First-principles data

With r2SCAN, we obtain for CdPbF6 in R-3 a computed E_gap of 3.07 eV.